Within PBEsol, hcp Mg (-1.5% equibiaxial strain in (10-10)) is found to have a lowest Γ-point phonon frequency excluding acoustic modes (imaginary reported as negative) of 135.1 cm^-1.

Within PBEsol, orthorhombic ordered Ta<sub>0.5</sub>Nb<sub>0.5</sub>Sb in Imm2 is found to have a lowest Γ-point phonon frequency excluding acoustic modes (imaginary reported as negative) of 105.3 cm^-1.